formula	symmetry	system	method	work function φ [eV]
MgIr₄ZnGa₂(101) slab	#123	terminated by a half-occupied layer of Ir over MgZn	r2SCAN	4.53
Co2TiGa	Fm-3m	(111) surface, ending in half a plane of Co over Ti	r2SCAN	3.74
YRu₂Zn₂₀(111) slab	#227	terminated by Y over 3 Zn	r2SCAN	3.25
cubic Laves phase ScNi₂(100) slab	-	terminated by a half-occupied layer of Ni over Sc	r2SCAN	3.81